Simulation summary

crystal	symmetry	functional	shear modulus of elasticity [GPa]	Young's modulus E [GPa]
CsTa13GaTe4	Pmmm	r2SCAN	33	84
monoclinic U3Zr2C5	C2/m, #12	r2SCAN	99	246
TaW3	Cmcm	r2SCAN	129	338
orthorhombic CaZr2O4	Cmcm, #63	r2SCAN	72	189
tetragonal Li4Ge	I4/m, #87	r²SCAN+rVV10	17	43
monoclinic LaMn2AuTe2O12	C2/c, #15	r²SCAN+U	49	128
tetragonal Cu2MoO6	P42/mnm, #136	r²SCAN+U	89	232
tetragonal NaCaMgHfCo3Si3	P4/nmm, #129	r²SCAN+rVV10	37	87
orthorhombic SrPtO3	Pbca, #61	r2SCAN	41	106
hexagonal Mo3Ge2N2	P-6m2, #187	r2SCAN	120	308
tetragonal CsHf2OTe2	P4/mmm, #123	r²SCAN+rVV10	31	77
tetragonal KCaNi4P4	P4/mmm, #123	r2SCAN	40	98
B2 MnNi	Pm-3m	r2SCAN	70	183
tetragonal In4PbBi2Te	P4mm, #99	r²SCAN+rVV10	9	24
Hf9AlSi4	I4/mcm	r2SCAN	91	225
trigonal SmTa26BC26	P-3m1, #164	r2SCAN	223	544